Mn3Fe9Rh(001) surface in No. 1 / r2SCAN meta-GGA / surface energy per unit area: 2.56 J/m²
Cr3Si4(001) surface in No. 139, spin-restricted / DFT (PBEsol) / surface energy per unit area: 2.63 J/m²
CaRh6As4(30-31) surface in No. 187 / r2SCAN meta-GGA / surface energy per unit area: 1.40 J/m²
Y3Ag3Ga8(123) surface in No. 71 / r2SCAN meta-GGA / surface energy per unit area: 1.03 J/m²
Be2SnSiAs4 in I-4, (114) surface / r²SCAN+rVV10 (remark: may be polar) / surface energy per unit area: 1.12 J/m²
C1b MnCoSb(331) surface / r2SCAN meta-GGA / surface energy per unit area: 1.44 J/m²
Ga11RuSe30(-121) surface in No. 1 / r²SCAN+rVV10 (remark: may be polar) / surface energy per unit area: 0.27 J/m²
Cs12Hg11ZnSb12Se36(111) surface in No. 8 / r2SCAN meta-GGA (remark: perhaps lowered by a distortion) / surface energy per unit area: 0.22 J/m²
orthorhombic ZnGeN2(320) surface / r2SCAN meta-GGA (remark: may be polar) / surface energy per unit area: 1.99 J/m²
Ti2VC2(010) surface in No. 12 / r2SCAN meta-GGA / surface energy per unit area: 1.94 J/m²
C40 TiSi2(11-20) surface in No. 180 / DFT (PBEsol) / surface energy per unit area: 2.04 J/m²
Li2Au4In3(100) surface in No. 12 / r2SCAN meta-GGA / surface energy per unit area: 0.55 J/m²
Ag8Hg4NiGe3O16 in P1, (001) surface / r2SCAN meta-GGA / surface energy per unit area: 0.57 J/m²
WIr31(111) surface in No. 221 / r2SCAN meta-GGA / surface energy per unit area: 2.55 J/m²
C16 Zr2Ni(310) surface in No. 140, spin-restricted / r2SCAN meta-GGA / surface energy per unit area: 1.90 J/m²
Na2SnSe3 in Cc, (111) surface / r²SCAN+rVV10 / surface energy per unit area: 0.39 J/m²